Computed values

KRh2SbAs (#107) by r2SCAN meta-GGA → computed band gap 0.00 eV
Zr6BI12 (R-3) by r2SCAN+rVV10 → mean atoms-in-molecules (AIM) charge on Zr 1.60 e, mean atoms-in-molecules (AIM) charge on B -2.42 e, mean atoms-in-molecules (AIM) charge on I -0.60 e